First-principles data

When Mo3Ta2W (space group Cmm2, no. 35) is calculated with SOGGA, the density of states N(E) averaged over approximately E_F ± 0.2 eV is 0.540 states/eV per atom.

We ran HSE06+BSE on ZrHfBa2O6 (space group P4/mmm, no. 123) ((001) plane strained biaxially by -1.6%) and found that its BSE refractive index at 589 nm is 2.228.